HfSe3 (hafnium triselenide) (P21/m), Na substituting for Hf, with 12.5% sodium
functional: rVV10
mean density of states in a window of roughly ±0.4 eV centred on EF: 0.328 states/eV per atom

CaAlSi (I41md), Sb substituting for Si, 1 out of 10
functional: r2SCAN+SOC
mean density of states in a window of roughly ±0.4 eV centred on EF: 0.305 states/eV per atom